DFT results

Compound; Case; Method; Remark; EB(Sr 3d5/2) (adsorbate-free surface E_vac = 0, calibrated to one experimental line) [eV]
(101) surface of α-cristobalite SiO₂ with a single-silanol density of 4.9 nm⁻²; Sr atom (bonded to 10 C, and to 2 O of the surface) of intact adsorbed Sr(C5Me5)2, adsorbed at an areal density of 0.61/nm²; PBEsol ΔSCF on r2SCAN+rVV10 geometries; "its lab check passed, but had no case like this; its calibration, in a metal, may not carry over; at best metastable, as a reacted form is lower"; 138.38